Calculated properties

bare monoclinic HfO2(-111), reaction Hf(acac)4* + 4 H* (on O) → Hf vacancy holding 4 H + Hf(acac)4(g) at a top Hf atom (originally bonded to 6 O), 1.31 nm² cell | RPBE//r2SCAN+rVV10 (remark: not checked against measurements; a state may be metastable; crowded by its periodic images) | E_des(etch product) -1.13 eV
HfF4(100) surface, reaction Hf(NH2)4* → Hf vacancy + Hf(NH2)4(g) at a top Hf atom (originally bonded to 6 F), simulation cell with a 1.52 nm² cross-section parallel to the surface | RPBE//r2SCAN+rVV10 (remark: not checked against measurements) | E_des(etch product) 1.51 eV
fluorinated rutile SnO2(110), with 9.3 F per nm², reaction Sn(OCH3)4* → Sn vacancy + Sn(OCH3)4(g) at a top Sn atom (originally bonded to 5 O and 1 F), 1.29 nm² cell | HSE06-D3(BJ)//r2SCAN+rVV10 (remark: not checked against measurements; a state may be metastable; sensitive to the slab's thickness) | E_des(etch product) 3.57 eV
α-AlF3(01-12) at its sixfold-coordinated site, reaction Al(acac)* + 2 F* → Al vacancy + AlF2(acac)(g) at a top Al atom (originally bonded to 6 F), simulation cell with a 1.92 nm² cross-section parallel to the surface | RPBE//r2SCAN+rVV10 (remark: not checked against measurements) | E_des(etch product) 2.67 eV
Y2O3 (bixbyite), (111) surface, no adsorbates, reaction YCl3(NH3)2* + 3 H* (on O) → Y vacancy holding 3 H + YCl3(NH3)2(g) at a top Y atom (originally bonded to 5 O), simulation cell with a 1.94 nm² cross-section parallel to the surface | rev-vdW-DF2//r2SCAN+rVV10 (remark: not checked against measurements; a state may be metastable) | E_des(etch product) 5.20 eV
YF3(010) surface, reaction Y(Me2amd)3* → Y vacancy + Y(Me2amd)3(g) (Me2amd = N,N'-dimethylacetamidinate) at a top Y atom (originally bonded to 8 F), simulation cell with a 1.66 nm² cross-section parallel to the surface | RPBE//r2SCAN+rVV10 (remark: not checked against measurements; a state may be metastable) | E_des(etch product) -0.95 eV
SnF4(001), reaction SnBr2* + 2 F* → Sn vacancy + SnF2Br2(g) at a top Sn atom (originally bonded to 6 F), 1.65 nm² cell | ωB97M-V//r2SCAN+rVV10 (remark: not checked against measurements; a state may be metastable) | E_des(etch product) 3.00 eV
fluorinated alpha-Al2O3(0001), 10.2 F/nm², reaction Al(NH2)3* → Al vacancy + Al(NH2)3(g) at a top Al atom (originally bonded to 3 F and 3 O), after surface restructuring, in a cell of 1.37 nm² | r2SCAN+rVV10 (remark: not checked against measurements; the surface has many rebuilt forms, and lower ones may exist) | E_des(etch product) 6.68 eV
MnCl2(10-14) surface, reaction Mn(OCH3)2* → Mn vacancy + Mn(OCH3)2(g) at a top Mn atom (originally bonded to 5 Cl), simulation cell with a 1.58 nm² cross-section parallel to the surface | rev-vdW-DF2//r2SCAN+rVV10 (remark: not checked against measurements) | E_des(etch product) 2.95 eV
CoF2(110) surface, reaction Co(CH3)* + F* → Co vacancy + CoF(CH3)(g) at a top Co atom (originally bonded to 5 F), simulation cell with a 1.25 nm² cross-section parallel to the surface | rev-vdW-DF2//r2SCAN+rVV10 (remark: not checked against measurements; its electronic state is in doubt) | E_des(etch product) 2.72 eV
adatom on Ni(111), reaction NiCl2(TMEDA)* → NiCl2(TMEDA)(g) (TMEDA = tetramethylethylenediamine) at the added Ni atom (originally bonded to 3 Ni), simulation cell with a 1.30 nm² cross-section parallel to the surface | r2SCAN+rVV10 (remark: not checked against measurements; a state may be metastable) | E_des(etch product) 2.81 eV
CdF2(111) surface, reaction Cd(py)* + 2 F* → Cd vacancy + CdF2(py)(g) (py = pyridine) at a top Cd atom (originally bonded to 7 F), simulation cell with a 1.50 nm² cross-section parallel to the surface | rev-vdW-DF2//r2SCAN+rVV10 (remark: not checked against measurements) | E_des(etch product) 3.85 eV
CuCl(110) surface, reaction Cu(Me2amd)* → Cu vacancy + Cu(Me2amd)(g) (Me2amd = N,N'-dimethylacetamidinate) at a top Cu atom (originally bonded to 3 Cl), simulation cell with a 1.60 nm² cross-section parallel to the surface | ωB97M-V//r2SCAN+rVV10 (remark: not checked against measurements; the whole slab distorted, so it may not be the real surface) | E_des(etch product) 3.49 eV
β-ZrF4(-111), reaction Zr(HCOO)3* + F* → Zr vacancy + ZrF(HCOO)3(g) at a top Zr atom (originally bonded to 6 F), 1.80 nm² cell | ωB97M-V//r2SCAN+rVV10 (remark: not checked against measurements) | E_des(etch product) 3.27 eV
5-fold site on the GaF3(01-12) surface, reaction Ga(OiPr)* + 2 F* → Ga vacancy + GaF2(OiPr)(g) at a top Ga atom (originally bonded to 5 F), simulation cell with a 2.01 nm² cross-section parallel to the surface | ωB97M-V//r2SCAN+rVV10 (remark: not checked against measurements) | E_des(etch product) 5.04 eV
MgF2(110), reaction Mg(OCH3)2* → Mg vacancy + Mg(OCH3)2(g) at a top Mg atom (originally bonded to 5 F), 1.58 nm² cell | rev-vdW-DF2//r2SCAN+rVV10 (remark: not checked against measurements; a state may be metastable) | E_des(etch product) 5.47 eV